[PBEsol on HSE06 geometries] wurtzite AlN, hafnium–hafnium defect pair (Hf_Al–Hf_Al), charge -1, spin 1/2, about Cs symmetry, nucleus: Al with 4 N at 1.80 to 1.90 Å, 3.2 Å from the atom with the most spin, mean of 2 alike (remark: the isotropic part lacks core polarization): isotropic component of the aluminum-27 hyperfine interaction = 11.8 MHz, ²⁷Al dipolar hyperfine coupling b (A_∥ = a_iso + 2b) = 1.04 MHz
[DD-PBE0 on HSE06 geometries] alpha-Al2O3 (R-3c), Bi on Al's site, charge +1, spin 1/2, about C3 symmetry, nucleus: Al with 6 O at 1.84 to 1.98 Å, 3.23 Å from the atom with the most spin, mean of 3 alike (remark: the isotropic part lacks core polarization): isotropic component of the aluminum-27 hyperfine interaction = -5.19 MHz, ²⁷Al dipolar hyperfine coupling b (A_∥ = a_iso + 2b) = 0.42 MHz
[PBEsol on HSE06 geometries] HfZrO4 (Pc), Al on Hf's site next to interstitial H, polar orthorhombic phase, Hf and Zr in alternate (001) planes, charge +1, spin 1/2, about C1 symmetry, nucleus: Al with 6 O at 1.86 to 2.14 Å and 1 H at 2.13 Å, part of the defect, 2.14 Å from the atom with the most spin (remark: a lower, rearranged state exists; the isotropic part lacks core polarization): isotropic component of the aluminum-27 hyperfine interaction = -11.4 MHz, ²⁷Al dipolar hyperfine coupling b (A_∥ = a_iso + 2b) = 0.65 MHz
[DFT-HSE06] argutite (GeO2), aluminum–aluminum defect pair (Al_Ge–Al_Ge), charge 0, spin 1, about Cs symmetry, nucleus: Al with 6 O at 1.85 to 2.02 Å, part of the defect, 2.02 Å from the atom with the most spin (remark: the isotropic part lacks core polarization): isotropic component of the aluminum-27 hyperfine interaction = -6.85 MHz, ²⁷Al dipolar hyperfine coupling b (A_∥ = a_iso + 2b) = 0.51 MHz
[DD-PBE0 on HSE06 geometries] o-HfO2 (Pca21), fluorine–aluminum defect pair (F_O–Al_Hf), charge -1, spin 1/2, on the O site with 3 Hf at a mean 2.10 Å, about C1 symmetry, nucleus: Al with 5 O at 1.89 to 2.00 Å and 1 F at 1.94 Å, part of the defect, 3.94 Å from the atom with the most spin (remark: this charge is never the stable one; the electron may be partly the host's own; the isotropic part lacks core polarization): isotropic component of the aluminum-27 hyperfine interaction = -1.16 MHz, ²⁷Al dipolar hyperfine coupling b (A_∥ = a_iso + 2b) = -0.35 MHz
[PBEsol on HSE06 geometries] sinoite (Si2N2O), aluminum–aluminum defect pair (Al_Si–Al_Si), charge -1, spin 1/2, about C1 symmetry, nucleus: Al with 1 O at 1.70 Å and 3 N at 1.81 to 1.88 Å, part of the defect, 1.88 Å from the atom with the most spin (remark: the isotropic part lacks core polarization): isotropic component of the aluminum-27 hyperfine interaction = -18.5 MHz, ²⁷Al dipolar hyperfine coupling b (A_∥ = a_iso + 2b) = 0.66 MHz
[PBEsol on HSE06 geometries] rutile SnO2 (P42/mnm), Al on Sn's site next to Sb on Sn's site, charge +1, spin 1/2, about C1 symmetry, nucleus: Al with 6 O at 1.85 to 2.12 Å, part of the defect, 2.12 Å from the atom with the most spin (remark: the isotropic part lacks core polarization): isotropic component of the aluminum-27 hyperfine interaction = -12.2 MHz, ²⁷Al dipolar hyperfine coupling b (A_∥ = a_iso + 2b) = 0.37 MHz